AuLaS<sub>2</sub> (space group Pc, no. 7) | r2SCAN meta-GGA | calculated bandgap energy: 2.00 eV
C<sub>12</sub>H<sub>11</sub>Cl<sub>3</sub>CoN<sub>6</sub> (space group P-1, no. 2), pressure: 2 GPa | r2SCAN+rVV10 | calculated bandgap energy: 1.97 eV
IrIn2 (space group Fddd), -2.25% uniaxial strain along [100] | r2SCAN meta-GGA | calculated bandgap energy: 0.00 eV
CaAgAs (space group P63mc) | r2SCAN meta-GGA | calculated bandgap energy: 0.23 eV
PtAu (space group Cmmm) | HSEsol | calculated bandgap energy: 0.00 eV [observed: Au0.5Pt0.5 (alloy): band gap 0 eV (metallic, no gap)]
CsH (space group Pm-3m, no. 221) | HSE06 hybrid DFT | calculated bandgap energy: 3.62 eV [observed: CsH (Fm-3m): band gap 4.4 eV (at zero pressure)]
TaTiO<sub>4</sub> (space group I-4m2, no. 119), -0.8% equibiaxial strain in (001) | LAK | calculated bandgap energy: 0.00 eV
Nb<sub>3</sub>ZrSi<sub>2</sub>Sn<sub>2</sub> (space group P-6m2, no. 187) | HSE06 hybrid DFT | calculated bandgap energy: 0.00 eV
GaBr<sub>2</sub> (space group C2/m, no. 12), pressure: 3 GPa | r2SCAN+rVV10 | calculated bandgap energy: 2.79 eV
α-SnO (space group P4/nmm, no. 129), +3.6% shear, axes [001] and [110] | HISS | calculated bandgap energy: 0.47 eV [observed: unstrained SnO (P4/nmm): band gap 0.7 eV (indirect, approximate)]
PdTeO<sub>3</sub> (space group P2<sub>1</sub>/m, no. 11) | HSE06 hybrid DFT | calculated bandgap energy: 2.01 eV
GaNiIrLi (space group F-43m, no. 216) | DFT (PBEsol) | calculated bandgap energy: 0.00 eV
PbAgLiSe<sub>2</sub> (space group P2/c, no. 13) | r2SCAN meta-GGA | calculated bandgap energy: 0.97 eV
Hf<sub>2</sub>Ca<sub>2</sub>S<sub>3</sub>O<sub>3</sub> (space group Fmm2, no. 42), same cell size and shape as Ca<sub>2</sub>Ti<sub>2</sub>S<sub>3</sub>O<sub>3</sub> | GW (G0W0@r2SCAN) | calculated bandgap energy: 3.47 eV
Sn<sub>3</sub>Pb<sub>3</sub>S<sub>4</sub>Se<sub>2</sub> (space group P3m1, no. 156), -3% [11-20] uniaxial strain | HSE06 hybrid DFT (remark: doubtful: the cells may differ in a second way, such as a distortion that only some of them made, so their differences needn't come from the stated change) | calculated bandgap energy: 0.28 eV
post-perovskite Al<sub>2</sub>O<sub>3</sub>, pressure: 6 GPa | DSH | calculated bandgap energy: 8.33 eV [observed: Al2O3 (α (sapphire), R-3c) at ambient pressure: band gap 8.8 eV]